Cu3Au-type TiPt3, chromium substitutional on titanium, 1 in 8 by HSE06 (remark: doubtful) → DOS within ~0.4 eV of EF 0.319 states/eV per atom
Nb3VMo2Si4 (Amm2) by vdW-DF (remark: doubtful: it includes the strain energy of another functional's geometry) → E_form -0.4 eV/atom
AuCuIn4 (P4/mmm), (101) facet, 14.8 Å film by WC → DOS within ~0.2 eV of EF 0.393 states/eV per atom
La4Ag3Sn (I4/mmm), (100) facet, 10.8 Å film by PBEsol → calculated band gap 0.0 eV